DFT results

Crystal & Symmetry & System & Functional & Result \\
\hline
Bi2In2Sb2Te9 & #12 & isolated sheet, 1L nanosheet & HSE06+D3(BJ) & CBM depth below vacuum 4.65 eV \\
In2Ni4Sr & #140 & (101) slab, 8.3 Å thick film & DFT-r2SCAN & calculated energy band gap 0.00 eV \\